SCAN run on Ta3WSe8 (P-6m2) finished: electronic density of states near the Fermi level (within about 0.4 eV) = 0.494 states/eV per atom
hybrid DFT (HSE06) run on Hf3VS4Te4 (P3m1), +1.2% [11-20]/[0001] shear strain finished: electronic density of states near the Fermi level (within about 0.4 eV) = 0.172 states/eV per atom, DOS spin polarization near EF = 19.28 %, maximum site-projected spin moment = 1.946 μ_B
DFT (PBEsol) run on Hf4Ir3RhPt4Zn4 (P-43m) finished: electronic density of states near the Fermi level (within about 0.4 eV) = 0.529 states/eV per atom
hybrid DFT (HSE06) run on Bi8PdZnRh2 (Fmmm) finished: electronic density of states near the Fermi level (within about 0.4 eV) = 0.323 states/eV per atom
DFT (r2SCAN) run on Ni2La3N6 (I4/mmm), under 6 GPa (remark: doubtful: the average over energy may be far from the value at the Fermi level itself, and can even change the other way) finished: electronic density of states near the Fermi level (within about 0.4 eV) = 0.532 states/eV per atom
DFT (r2SCAN) run on OsInO4 (P21/c) finished: electronic density of states near the Fermi level (within about 0.4 eV) = 0.277 states/eV per atom, DOS spin polarization near EF = 6.58 %, maximum site-projected spin moment = 1.835 μ_B
DFT (PBEsol) run on NbWMn2 (P4/mmm), P4/mmm order with 67% unlike pairs finished: electronic density of states near the Fermi level (within about 0.4 eV) = 1.242 states/eV per atom, Voigt–Reuss–Hill shear modulus = 93.13 GPa, VRH-averaged elastic modulus E = 251.2 GPa, ω_max(Γ) of the simulation cell = 282.3 cm⁻¹, relative energy E_rel (reference: Fm-3m ordering) = 2.155 meV per atom, Hill-averaged Poisson ratio = 0.349
rSCAN run on Ru4YSi6 (I-42m), uniaxial strain ∥ [110]: -3% finished: electronic density of states near the Fermi level (within about 0.4 eV) = 0.340 states/eV per atom
WC run on Y5O7 (C2/m), uniaxial strain ∥ [010]: +4.5% finished: electronic density of states near the Fermi level (within about 0.4 eV) = 0.168 states/eV per atom
DFT-LDA run on Bi2MnSr3O9 (P-3m1) finished: electronic density of states near the Fermi level (within about 0.4 eV) = 0.106 states/eV per atom, DOS spin polarization near EF = 19.65 %, maximum site-projected spin moment = 2.836 μ_B
hybrid DFT (HSE06) run on Zn2Ag2Sr3Sb4 (P-3m1), +2.25% [1-100]/[0001] shear strain finished: electronic density of states near the Fermi level (within about 0.4 eV) = 0.036 states/eV per atom
TM run on V5B6 (Cmmm), -1.2% isotropic strain within the (001) plane finished: electronic density of states near the Fermi level (within about 0.4 eV) = 0.362 states/eV per atom
DFT (r2SCAN) run on Ni5Pt4Ru2Fe2 (Cm) finished: electronic density of states near the Fermi level (within about 0.4 eV) = 0.869 states/eV per atom, DOS spin polarization near EF = -32.78 %, maximum site-projected spin moment = 3.307 μ_B
DFT-LDA run on NbZrO4 (Pmmm) finished: electronic density of states near the Fermi level (within about 0.4 eV) = 0.456 states/eV per atom
DFT (PBEsol) run on Zr2TiHfO2 (Cm) finished: electronic density of states near the Fermi level (within about 0.4 eV) = 0.410 states/eV per atom, energy per atom referenced to the Pm-ordered phase with 46% unlike pairs = -3.516 meV per atom
hybrid DFT (HSE06) run on GaMn2Nb (Fm-3m), AFM, alternating (110) planes finished: electronic density of states near the Fermi level (within about 0.4 eV) = 0.374 states/eV per atom, maximum site-projected spin moment = 3.886 μ_B, energy difference ΔE with respect to the ferromagnetically initialised state = 284.9 meV per Mn atom